Computed values

We ran r²SCAN on PdCu2Ba2O5 [Cmmm] and found that its formation energy per atom is -1.60 eV/atom. We ran HSE06 on TiZnBi2O6 [R3] and found that its formation energy per atom is -1.80 eV/atom. We ran r²SCAN+rVV10 on AlAsO3 [P-31m] and found that its formation energy per atom is -2.31 eV/atom. We ran GGA-PBE on FeS2 [R-3m] (no spin) and found that its formation energy per atom is -0.30 eV/atom. As measured, FeS2 (Pa-3) has a formation enthalpy of -0.6146 eV/atom (298 K). When LiBa2InO4 [Fddd] is calculated with GGA-PBE, the formation energy per atom is -1.88 eV/atom. When Ce2Ba2O5 [Ima2] is calculated with r²SCAN, the formation energy per atom is -3.21 eV/atom. When MgSO4 [Pmn21] is calculated with HSE06, the formation energy per atom is -2.00 eV/atom. In experiments on MgSO4 (Cmcm), the formation enthalpy is -1284.9 kJ/mol (298 K). We ran r²SCAN+U on Mn5Cs9F24 [Pmmm] and found that its formation energy per atom is -2.97 eV/atom. When Ni3LiO4 [I4132] is calculated with r²SCAN+U, the formation energy per atom is -1.35 eV/atom. We ran r²SCAN on K2NaWF6 [Fm-3m] and found that its formation energy per atom is -2.77 eV/atom. We ran r²SCAN on Ti2Li3O5 [C2/m] and found that its formation energy per atom is -2.87 eV/atom. We ran r²SCAN+U on PdCoKF6 [P1] and found that its formation energy per atom is -2.13 eV/atom.